{"compound": "hydroxylated (111)-oriented MgO slab with 13.1 bridged OH groups per nm²", "system": "Cl atom (bonded to Si; one of 2 alike) of intact adsorbed SiCl4, coverage 1.09 per nm²", "method": "HSE06 ΔSCF on r2SCAN+rVV10 geometries", "remark": "its lab check passed, but had no case like this; a bond of the surface opens", "chlorine 2p3/2 ionisation energy referred to the adsorbate-free surface's vacuum level after calibration against a single measured line [eV]": 202.24}
{"compound": "monoclinic HfO2", "space_group": "P2_1/c", "system": "point defect S_O, charge -1, spin 1/2, on the O site with 3 Hf at a mean 2.08 Å, about C1 symmetry, nucleus: Hf with 7 O at 2.05 to 2.26 Å, 5.58 Å from the atom with the most spin", "method": "DD-PBE0 on HSE06 geometries", "Voronoi spin population of the atom [electrons]": 0.006}
{"compound": "HCHO adsorbate on the Si termination of hexagonal MoSi2(10-11)", "method": "detailed balance with unit sticking on RPBE//rev-vdW-DF2", "remark": "the same calculation in rev-vdW-DF2 missed its lab check on binding energies", "log10 of the thermal desorption rate constant k_des in s⁻¹ at 200 °C": 3.9, "log10 of the thermal desorption rate constant k_des in s⁻¹ at 300 °C": 6.2, "log10 of the thermal desorption rate constant k_des in s⁻¹ at 400 °C": 7.8}
{"compound": "O at the coincidence interface of Rh(111) with β-Si3N4(0001)", "system": "substituting for Rh 0.2 Å from the interface plane, one solute atom per 1.56 nm², matched at 25:3 surface cells, rotated by 30°, Si3N4 strained by 2% and 2%", "method": "r2SCAN", "remark": "not checked against measurements; an idealized interface, with no sites tried inside the Si3N4; the solute relaxes over 1 Å off that site", "solute binding energy relative to an interstitial site in bulk Rh, negative if bound [eV]": -2.39}
{"compound": "interstitial C in a stack of amorphous Al2O3 between Mo(110) electrodes", "system": "1.3 Å from the electrode's outer plane at interface 1, 8.9×10¹³ per cm²", "method": "r2SCAN", "remark": "one site in one model; includes a wider rearrangement of the stack; another form of the defect shifts it differently; only its sign was checked against measurements", "electron Schottky barrier shift (positive if the effective work function rises) [eV]": -0.24}
{"compound": "the rock-salt TiN(001) / bcc W(110) junction", "system": "listed from the bottom up, matched at 12:15 surface cells, strained by up to 1.7%, each crystal's close-packed rows turned from the last one's by 8°", "method": "LAK + Landauer transport", "remark": "the same calculation in r2SCAN missed its lab check on sharp joins of pure metals; an idealized interface", "ASR (area-specific resistance) [fΩ m²]": 1.78, "average electron backscattering probability at the interface for incidence from the lower TiN [%]": 69.8, "1 − T̄ for electrons incident from the upper W (T̄ = mean transmission probability) [%]": 51.5, "Landauer conductance divided by cross-sectional area [×10¹⁵ S/m²]": 0.3402}
{"compound": "alpha-quartz SiO2", "space_group": "P3221", "system": "As on Si's site next to a vacancy of O, charge 0, spin 1/2, about C1 symmetry, nucleus: O with 1 Si at 1.60 Å and 1 As at 1.78 Å, 4.56 Å from the atom with the most spin", "method": "HSE06", "a_iso(¹⁷O) [MHz]": -95.3, "anisotropic ¹⁷O hyperfine coupling constant b (A∥ = a + 2b) [MHz]": -11.9, "¹⁷O NQCC [MHz]": -6.68, "quadrupole asymmetry parameter": 0.33, "Voronoi spin population of the atom [electrons]": 0.074, "spin-up minus spin-down s occupation in the atom's PAW sphere [electrons]": 0.011}
{"compound": "absorbed moisture (a single H2O, molecular or as two -OH groups) in low-density amorphous InGaZnO4 at 5.24 g/cc", "system": "charge 0, as two hydroxyls, with O bonded to Zn at 2.11 Å, In at 2.19 Å, Zn at 2.23 Å, and O bonded to Zn at 1.95 Å, Zn at 1.95 Å", "method": "r2SCAN", "remark": "a learned potential made the glass", "highest harmonic wavenumber of the defect with the host atoms frozen [1/cm]": 3793, "mean q_Bader of that O [e]": -1.26}
{"compound": "polar orthorhombic (Pca21) HfO2 with Sc on 6.25% of the cation sites and compensating vacancies on 1.56% of the O sites", "system": "(001) film at -3% biaxial strain, one quasi-random Hf30Sc2O63 cell", "method": "r2SCAN", "remark": "not checked against measurements", "unit-cell edge length a [angstrom]": 5.083, "b lattice parameter [angstrom]": 4.879, "unit-cell edge c [angstrom]": 5.172}
{"compound": "gas-phase ion-pair formation e⁻ + Bi(vinyl) → Bi⁺ + C2H3⁻ + e⁻", "method": "PBE0-D3(BJ)//ωB97X-D3(BJ)", "remark": "not checked against measurements; an atom's spin-orbit lowering may be too small", "thermochemical onset at 0 K [eV]": 9.01}
{"compound": "SiH2(NEt2)2 adsorbed on bare Ge(100), with buckled dimers (p(2×2))", "system": "coverage 0.39 per nm², intact", "method": "r2SCAN+rVV10", "remark": "this method missed its lab check", "adsorption energy, defined as E(adsorbate/surface) − E(surface) − E(free adsorbate) [eV]": -1.54}
{"compound": "conversion of the ring species cyclo[C(CCH2)CHCHCHCH]* to cyclo[C(CCH)CHCHCHCH]* with release of H* onto Al/Ir-terminated IrAl(110)", "method": "r2SCAN+rVV10//rev-vdW-DF2", "remark": "not checked against measurements", "reaction energy at infinite separation of the adsorbed species [eV]": -0.05}
{"compound": "amorphous Al2O3 with 7.2 OH per nm²", "system": "surface Al atom (bonded to 5 O, and to P of the adsorbate; 2.0 Å below the adsorbate-free surface's top heavy atom) beside intact adsorbed PH3, coverage 0.90 per nm²", "method": "PBEsol ΔSCF on r2SCAN+rVV10 geometries", "remark": "its lab check passed, but had no case like this; one small patch, and a learned potential made the glass; the surface is metastable, as it has a lower form", "Al 2p3/2 BE shift from the substrate signal [eV]": 0.63}
{"compound": "otherwise hydrogen-terminated 4H-SiC(0001) surface", "system": "reaction CH3* + H* → CH4(g) (recombinative desorption) at two neighbouring top atoms (Si-CH3 and Si-H), 0.98 nm² cell", "method": "RPBE//r2SCAN+rVV10", "remark": "r2SCAN+rVV10 missed its lab check on barriers; a spin crossing wasn't calculated", "energy barrier [eV]": 3.19, "activation barrier for the reverse reaction, starting from the adsorbed products [eV]": 0.27}
{"compound": "Si", "system": "point defect Mn_i, charge 0, spin 3/2, about C3v symmetry, nucleus: Si with 4 Si at 2.34 to 2.40 Å and 1 Mn at 2.78 Å, 2.78 Å from the atom with the most spin, mean of 3 alike", "method": "PBEsol on HSE06 geometries", "remark": "the isotropic part lacks core polarization", "²⁹Si isotropic hyperfine coupling constant [MHz]": -2.27, "A_dip(²⁹Si) (A∥ = A_iso + 2A_dip) [MHz]": 0.22}
{"compound": "gaseous C6HF5", "system": "name: pentafluorobenzene", "method": "ωB97M-V//ωB97X-D3(BJ)", "remark": "not checked against measurements", "negative-ion vertical detachment energy [eV]": 1.35}
{"compound": "BMe3 adsorbed on hydroxylated anatase TiO2(001), with 4.7 terminal OH per nm²", "system": "coverage 0.78 per nm², intact", "method": "RPBE-D3//r2SCAN+rVV10", "remark": "not checked against measurements; the real surface's reconstruction is left out", "adsorption energy, defined as E(adsorbate/surface) − E(surface) − E(free adsorbate) [eV]": -0.43}
{"compound": "NH2/H-terminated AlN(10-10) (one NH2 on each surface Al, one H on each surface N)", "system": "band of the Mo-N stretch of NH bonded to Al and Mo (mixed with the Al-N stretch of NH bonded to Al and Mo; bend of NH bonded to Al and Mo; one mode per cell) at the reacting site after the step N-H* + MoO2Cl2 → N-MoO2Cl* + HCl, 0.9 nm² cell", "method": "r2SCAN+rVV10", "remark": "the product may have lower forms", "bond length averaged over the stretching bonds [angstrom]": 1.934, "k_∥ (Cartesian, interatomic, along the bond) [eV/Å²]": 18.0, "band composition (share of the assigned motion) [%]": 32}
{"compound": "clean Si(001)-2×1, with its top layer of Ge", "system": "reaction P (adatom) + Ge (top layer) → P (top layer) + Ge (adatom) (an adatom's exchange into the top layer), 2.36 nm² cell", "method": "rev-vdW-DF2//r2SCAN+rVV10", "remark": "not checked against measurements", "Δ_rE [eV]": -0.43}
{"compound": "CoSi2", "system": "open [11-2] step on the (111) surface, fluorite structure, unreconstructed, terrace ending in a whole Si-Co-Si layer, one layer high, from the vicinal (153) surface with terraces 5.6 Å wide, third lowest-energy edge termination in PBEsol at midway chemical potentials, whose least coordinated atom is Co with 4 neighbours, with 1 fewer Si atom per period than the crystal and its terraces would have", "method": "r2SCAN+rVV10 on rescaled PBEsol geometries", "remark": "such dipoles came out smaller than the few measured ones", "step-induced dipole moment μ per edge repeat (μ > 0 lowers the work function) [D]": 0.827}
{"compound": "clean TiN(100) surface", "system": "tricarbonyl(trimethylenemethane)ruthenium adsorbed on a full inhibitor layer of butylphosphonic acid (bound by BuPO3H2 → PC4H10O3* + ½ H2; 5.6 per nm²), less one molecule per cell,, 1.78 nm² cell", "method": "r2SCAN+rVV10", "remark": "not checked against measurements", "ΔE_ads for the molecularly adsorbed state (negative = stable) [eV]": -0.54}
{"compound": "polar orthorhombic (Pca21) Hf0.5Zr0.5O2 with Ti on 6.25% of the cation sites", "system": "(111) film at +3% biaxial strain, one quasi-random Hf15Zr15Ti2O64 cell, single domain, axis 1 the long one and 3 along the polarization as counted from fluorite", "method": "r2SCAN+rVV10", "remark": "not checked against measurements; linear only in small strains", "e31 [C m⁻²]": -8.37, "e32 [C m⁻²]": -6.23, "e15 [C m⁻²]": -0.63, "e24 [C m⁻²]": 0.69}
{"compound": "zinc-blende AlAs", "space_group": "F-43m", "system": "P on Al's site, charge +2, no free-carrier scattering, 1e20 defects/cm³", "method": "r2SCAN + T-matrix and Boltzmann transport", "remark": "this method missed its lab check on dopants that give free carriers; the defect's scattering is probably a little low", "κ_ph at T = 200 K [W m⁻¹ K⁻¹]": 85.4, "κ_ph at T = 400 K [W m⁻¹ K⁻¹]": 45.3, "κ_ph at T = 600 K [W m⁻¹ K⁻¹]": 30.6}
{"compound": "the aqueous cleavage of the Si-N bond of Si(NH2)3-N(CH3)SiH3 (a cluster model of SiCN) by OH⁻", "system": "3 further explicit waters, etchant at 1 mol/L, associative path", "method": "PBE0-D3(BJ)/SMD//B3LYP-D4", "remark": "this method missed its lab check; in ωB97M-V/SMD it lies below a neighboring minimum, so is no barrier from that side", "G_rel of the 3rd TS (H transfer, T = 25 °C, zero at separated reactants) [kJ mol⁻¹]": 56.2}